## BaSr₃Li₄Sb₄ in C2/m
r2SCAN results
hole effective mass (harmonic mean over directions): 0.246 mₑ

## BaPbBO₃Br in P3
PBEsol results
hole effective mass (harmonic mean over directions): 1.976 mₑ
Hill shear modulus: 10.46 GPa
VRH Young's modulus: 27.53 GPa
highest Γ-point phonon frequency of the simulation cell: 1201 1/cm
polycrystalline Poisson's ratio ν (Hill average): 0.316
isotropic aggregate VP: 2.749 km s⁻¹

## Ca₂OS in R3̄m
LDA results
hole effective mass (harmonic mean over directions): 0.592 mₑ
Hill shear modulus: 56.36 GPa
VRH Young's modulus: 139.3 GPa
elastic constant C11: 153.1 GPa
elastic constant C12: 58.09 GPa

## CuCdScS₃ in Cm
TASK results
remark: doubtful
hole effective mass (harmonic mean over directions): 1.745 mₑ

## Cu₃NbSe₃Te in R3m
vdW-DF-C09 results
hole effective mass (harmonic mean over directions): 0.523 mₑ

## Be₂SnZn₂Se₅ in Imm2
MGGAC results
hole effective mass (harmonic mean over directions): 0.693 mₑ

## Rb₂NaLiS₂ in P4̄m2
PBEsol results
hole effective mass (harmonic mean over directions): 1.180 mₑ
Hill shear modulus: 13.55 GPa
VRH Young's modulus: 34.69 GPa
elastic constant C11: 46.65 GPa
elastic constant C12: 13.59 GPa

## Ag₂CdSiSe₃Te in Cm
r2SCAN results
hole effective mass (harmonic mean over directions): 0.837 mₑ

## CsSn₂F₅ in I4/mmm
r2SCAN+rVV10+SOC results
hole effective mass (harmonic mean over directions): 1.036 mₑ

## Cs₂K₂AuCl₃ in P4/mmm
r2SCAN+SOC results
remark: doubtful
hole effective mass (harmonic mean over directions): 0.961 mₑ

## LuFClI in R3m
rVV10 results
remark: doubtful
hole effective mass (harmonic mean over directions): 0.598 mₑ

## ZnZrO₃ in R3̄
r2SCAN results
remark: doubtful
hole effective mass (harmonic mean over directions): 1.695 mₑ

## CdHg₄Zn₃S₈ in P3m1
r2SCAN results
hole effective mass (harmonic mean over directions): 0.325 mₑ

## CaIn2Te4 in I4/m
r2SCAN results
hole effective mass (harmonic mean over directions): 0.345 mₑ

## SrInBi in P3m1
WC results
remark: doubtful: the gap is so narrow that the bands may be inverted
hole effective mass (harmonic mean over directions): 0.198 mₑ

## Sr₂CuAg₃Te₄ in C222
revTPSS results
hole effective mass (harmonic mean over directions): 0.456 mₑ

## AuAgF₆ in R3̄
PBEsol results
remark: doubtful: two programs disagree under PBEsol
hole effective mass (harmonic mean over directions): 0.451 mₑ
polycrystalline Poisson's ratio ν (Hill average): 0.278
isotropic aggregate VP: 2.192 km s⁻¹
S-wave velocity of the polycrystalline material: 1.216 km s⁻¹
Debye temperature derived from elastic moduli: 157.3 K

## YScAl2N4 in R3m
PBEsol results
remark: doubtful: the gap is so narrow that the bands may be inverted
hole effective mass (harmonic mean over directions): 0.417 mₑ

## Cd4BeSeTe4 in R3m
r2SCAN results
hole effective mass (harmonic mean over directions): 0.250 mₑ

## ScKF₄ in P4/mmm
r2SCAN results
remark: doubtful
hole effective mass (harmonic mean over directions): 2.256 mₑ

## LiTaO₂ in P6₃/mmc
LDA results
hole effective mass (harmonic mean over directions): 0.623 mₑ
Hill shear modulus: 121.9 GPa
VRH Young's modulus: 299.5 GPa
elastic constant C11: 503.7 GPa
elastic constant C12: 127.2 GPa

## Tl₄ICl₃ in Cm
r2SCAN+rVV10 results
remark: doubtful
hole effective mass (harmonic mean over directions): 0.508 mₑ

## RbY₂AgS₄ in P6̄m2
PBEsol results
hole effective mass (harmonic mean over directions): 1.479 mₑ

## MgZn₂S₂Se in I4̄m2
WC results
hole effective mass (harmonic mean over directions): 0.418 mₑ